We ran HSE06 on r2SCAN geometries (VASP) on interstitial Na at the antiphase boundary on (110) in GaP (F-43m) (after sliding sideways from the ideal structure, charge +1) (remark: not checked against measurements) and found that its segregation energy for the most stable site in the planar fault, with negative values meaning binding is -0.038 eV and its ΔE_seg (most favorable site near the fault, negative = segregation favored) is -0.102 eV.
When P on Si's site at the single Shockley stacking fault (3,1) on (0001) in C1 Si1 (#186) (4H polytype, Zhdanov notation read towards the Si face, charge state +1) is calculated with r2SCAN (VASP) (remark: not checked against measurements; uncertain by about 0.005 eV from the potential step across the fault), the energy change on moving the guest from a bulk cubic site on its lower-energy side of the polar fault to the site nearest the fault plane (negative if bound) is 0.040 eV and the energy change on moving the guest from a bulk cubic site on its lower-energy side of the polar fault to the lowest-energy site near the fault (negative if bound) is 0.000 eV.
We ran r²SCAN on Cr on Ru's site at the top of the slip by 1/3[-12-10] on (10-10) in Ru (#194) (remark: not checked against measurements; the reference site may not be converged) and found that its segregation energy at the site closest to the fault plane (negative = bound) is -0.110 eV and its ΔE_seg (most favorable site near the fault, negative = segregation favored) is -0.217 eV.
When P on Ge's site at the intrinsic stacking fault on (111) in Ge (#227) (in the q = +1 charge state) is calculated with PBEsol on rescaled r2SCAN geometries (VASP) (remark: not checked against measurements), the segregation energy at the site closest to the fault plane (negative = bound) is -0.029 eV.
When Sc on Au's site at the top of the slip by 1/6[11-2] on (111) in Au (#225) is calculated with PBEsol on r2SCAN geometries (remark: not checked against measurements), the segregation energy at the site closest to the fault plane (negative = bound) is 0.045 eV and the ΔE_seg (most favorable site near the fault, negative = segregation favored) is -0.012 eV.
When interstitial Cr at the coherent twin boundary on (111) in Si (#227) (in the q = +1 charge state) is calculated with r²SCAN (remark: not checked against measurements), the segregation energy for the most stable site in the planar fault, with negative values meaning binding is -0.012 eV.
We ran HSE06 on r2SCAN geometries (VASP) on Cd on In's site at the intrinsic stacking fault on (111) in InAs (F-43m) (charge -1) (remark: not checked against measurements; uncertain by about 0.005 eV from the potential step across the fault) and found that its dopant segregation energy at the site closest to the fault plane, taken from the side of the polar fault with the lower dopant energy, negative values meaning segregation is favored is 0.019 eV and its dopant segregation energy at the most favorable site near the fault, taken from the side of the polar fault with the lower dopant energy, negative values meaning segregation is favored is 0.000 eV.
We ran PBEsol on r2SCAN geometries on Si on N's site at the extrinsic stacking fault on (0001) in Ga1 N1 (#186) (in the q = -1 charge state) (remark: not checked against measurements) and found that its dopant segregation energy at the site closest to the fault plane, taken from the side of the polar fault with the lower dopant energy, negative values meaning segregation is favored is -0.004 eV and its dopant segregation energy at the most favorable site near the fault, taken from the side of the polar fault with the lower dopant energy, negative values meaning segregation is favored is -0.041 eV.
We ran RPBE on r2SCAN geometries on Ag on Mo's site at the coherent twin boundary on (112) in Mo (#229) (remark: not checked against measurements) and found that its segregation energy at the site closest to the fault plane (negative = bound) is -0.287 eV and its ΔE_seg (most favorable site near the fault, negative = segregation favored) is -0.368 eV.
We ran rev-vdW-DF2 on a single Sn-for-Si substitution 3.0 Å under the mixed Co–Si termination of CoSi(100) (remark: this method missed its lab check on pure metals) and found that its solute segregation energy (zero at the corresponding site 4.4 Å deep, negative where this site is more stable) is -0.11 eV.
We ran r²SCAN on Ru on Cu's site at the intrinsic stacking fault on (111) in Cu (Fm-3m) (remark: not checked against measurements) and found that its segregation energy at the site closest to the fault plane (negative = bound) is 0.037 eV and its ΔE_seg (most favorable site near the fault, negative = segregation favored) is -0.016 eV.
We ran RPBE on r2SCAN geometries on Se on Ag's site at the top of the slip by 1/6[11-2] on (111) in Ag (#225) (remark: not checked against measurements) and found that its segregation energy at the site closest to the fault plane (negative = bound) is -0.067 eV.
We ran PBEsol on rescaled r2SCAN geometries (VASP) on the N vacancy at the intrinsic stacking fault on (111) in Al1 N1 (#216) (in the q = +1 charge state) (remark: not checked against measurements; uncertain by about 0.02 eV from the potential step across the fault) and found that its dopant segregation energy at the site closest to the fault plane, taken from the side of the polar fault with the lower dopant energy, negative values meaning segregation is favored is 0.339 eV and its dopant segregation energy at the most favorable site near the fault, taken from the side of the polar fault with the lower dopant energy, negative values meaning segregation is favored is 0.016 eV.
We ran PBEsol on r2SCAN geometries on Ir on Rh's site at the top of the slip by 1/6[11-2] on (111) in Rh (#225) (remark: not checked against measurements) and found that its segregation energy at the site closest to the fault plane (negative = bound) is 0.051 eV and its ΔE_seg (most favorable site near the fault, negative = segregation favored) is -0.012 eV.
When interstitial F at the coherent twin boundary on (111) in Ir (#225) is calculated with r²SCAN (remark: not checked against measurements), the segregation energy for the most stable site in the planar fault, with negative values meaning binding is -0.080 eV.
When O on N's site at the I1 stacking fault on (0001) in InN (P63mc) (charge +1) is calculated with r²SCAN (remark: not checked against measurements), the dopant segregation energy at the site closest to the fault plane, taken from the side of the polar fault with the lower dopant energy, negative values meaning segregation is favored is 0.086 eV and the dopant segregation energy at the most favorable site near the fault, taken from the side of the polar fault with the lower dopant energy, negative values meaning segregation is favored is 0.000 eV.